InGaAsSb (space group R3m), Sn substituting for As, 14.3% Sn | GGA-PBE (remark: doubtful) | net spin moment of the cell 0.471 μB | largest spin moment on one atom 0.057 μB